First-principles data

When YRbO$_{2}$ (space group R$\bar{3}$m, no. 166) is calculated with DD-RSH-CAM with spin-orbit coupling, the calculated bandgap is 6.80 eV. We ran HSE06 on ordered AgThNTe$_{0.5}$Se$_{0.5}$ (space group P4/nmm, no. 129) and found that its calculated bandgap is 1.34 eV.